Calculated properties

Compound; Space group; Method; Remark; Bulk modulus [GPa]
Si2AsNO; P2_1; SevenNet-0 (machine-learned potential); -; 48
Hf2TaIr; P4/mmm; SevenNet-l3i5 (machine-learned potential); doubtful: it relaxed to a cell whose proportions differ from the given one's by over 8%; 174